DFT results

Al8Hf3Sc [No. 156], neutral antisite Sc on the Hf sublattice (next to 12 Al, 3 Hf and 1 Sc), 36-atom supercell, elemental reference states by r²SCAN => formation energy 0.06 eV